At the r2SCAN+rVV10 level, monoclinic Ni₂PtSe₆ (#12) shows a principal component of the electric field gradient at the nickel site of 0.57 ×10²¹ V/m², an EFG asymmetry (Ni) of 0.98, a magnitude of the Ni quadrupole coupling constant of 2.22 MHz and a highest zero-field quadrupole resonance frequency of the Ni nuclei of 1.28 MHz.
At the r2SCAN level, LiGaSi₂O₆ clinopyroxene (#15) shows a principal component of the electric field gradient at the lithium site of -0.095 ×10²¹ V/m², an EFG asymmetry (Li) of 0.33, a magnitude of the Li quadrupole coupling constant of 0.092 MHz, a highest zero-field quadrupole resonance frequency of the Li nuclei of 0.047 MHz, a principal component of the electric field gradient at the gallium site of -1.57 ×10²¹ V/m² and an EFG asymmetry (Ga) of 0.40.